First-principles data

PBE predicts that Hf substituting for Ti in ZrTiN2 in R-3m (1 in 7) has a DOS near EF (about ±0.4 eV) of 0.403 states/eV per atom.